First-principles data

- Ba2SOCl2 in C2: HSE12s (remark: doubtful) harmonic mean of the directional hole effective masses 3.146 m_0
- SrMnWO6 in P312: SevenNet-l3i5 (machine-learned potential) single-crystal elastic constant C44 32.46 GPa, isotropic Poisson ratio (VRH) 0.310, longitudinal sound speed in the polycrystalline material 5.071 km/s, transverse sound velocity vt of the polycrystalline aggregate 2.663 km/s, θD from elastic constants 368.8 K